First-principles data

r2SCAN predicts that tetragonal niobium diboride (I4_1/amd, no. 141) has an interband ε2 (3 eV) of 5.7 and an interband ε2 (5 eV) of 9.3.
r2SCAN gives monoclinic Sc4Pd2Zn5 intermetallic (P2/m, no. 10) an interband ε2 (3 eV) of 10 and an interband ε2 (5 eV) of 8.7.